Simulation summary

With transition-state theory on optB88-vdW//r2SCAN+rVV10 (no better than guessing on published processes), we obtain for the initial uptake of bis(cyclopentadienyl)cobalt after the inhibitor aniline (100 Pa; a full layer wherever it stays) on bare Cu(111) versus amorphous SiO2 with 4.1 OH per nm² (precursor at 10 Pa) (remark: r2SCAN+rVV10 missed its lab check on sticking probabilities; first steps on ideal surfaces, not a film's selectivity; one patch of a glass that a learned potential made; the slab has a lower form; this approach missed its lab check on selectivity; uptake on Cu(111) is rough) a log10 of the Cu(111)/SiO2 uptake rate ratio at 150 °C of 2.2, a log10 of the Cu(111)/SiO2 uptake rate ratio at 250 °C of 0.6 and a log10 of the Cu(111)/SiO2 uptake rate ratio at 350 °C of -0.5.